* iron indium hafnium oxide (FeInHf2O6) in P21/c, No. 14: r²SCAN+U volumetric mass density 7.55 g/cm3, E_compound − E_competing phases 67 meV per atom
* gold hafnium sulfide (Au2HfS3) in P-1, No. 2: r²SCAN+rVV10 volumetric mass density 8.61 g/cm3, E_compound − E_competing phases 41 meV per atom, cohesive energy of the solid 4.82 eV/atom, electronic DOS g(EF) 0.10 per eV per atom
* hafnium manganese carbide (Hf3Mn3C) in Fd-3m, No. 227: r²SCAN volumetric mass density 10.64 g/cm3, E_compound − E_competing phases 59 meV per atom, cohesive energy of the solid 5.59 eV/atom, electronic DOS g(EF) 0.57 per eV per atom
* intermetallic TiNi in Cc, No. 9: r²SCAN B0 155 GPa; vs observed: TiNi (phase not stated): bulk modulus 140 GPa
* cubic CsK2Sb: HSE06 theoretical band gap Eg 1.6 eV; vs observed: band gap 1.0 eV (cubic, p-type photocathode)
* Co2FeSbO6 in R3, No. 146: r²SCAN+U shear modulus G 69 GPa, Young's modulus 184 GPa
* Ba6Ni3Sc2IrO18 in R-3m, No. 166: r²SCAN+U spin-spiral period 17 Å, angle away from parallel or antiparallel alignment for the spiral's nearest rotating spins 60 degrees, twist rate of the spin spiral 208 ° per nm
* Co6GaGe in Fm-3m: r²SCAN largest site-resolved magnetic moment 1.67 Bohr magnetons, magnetisation μ0M 1.20 T, abs(P(EF)) 43 %, min(E_non-FM) − EFM 59 meV per magnetic atom